Ge-I, Bi–P defect pair (Bi_Ge–P_Ge), at the measured lattice, charge 0, atom: Ge with 1 P at 2.36 Å and 3 Ge at 2.45 to 2.47 Å, 2.4 Å from the defect; HSE06 ΔSCF on r2SCAN geometries (remark: such values missed their lab check; one k-point can split like atoms by about 0.3 eV); Ge 2p core-level binding energy shift from the defect-free crystal 0.14 eV
Al2O3 on Ge(001), Ge atom (bonded to 1 O at 1.84 Å and 3 Ge at 2.49 to 2.55 Å; 0.0 Å from the defect's centre; 0.3 Å into the Ge from the interface) at a Ge dangling bond (backed by three Ge) (charge +1; 0.3 Å into the Ge from the interface) in a stack; PBEsol ΔSCF on HSE06 geometries (remark: atoms' shifts narrowly missed their lab check; one small model of the interface; includes a wider rearrangement of the stack; a final state kept from drawing electrons into an empty level); BE(Ge 2p) − mean BE(Ge 2p inside defect-free Ge) 0.62 eV; Ge 2p initial-state shift with respect to the average binding energy in the interior of the germanium without the defect 0.46 eV; Ge 2p final-state shift, referenced to the mean peak position in the interior of the pristine Ge 0.16 eV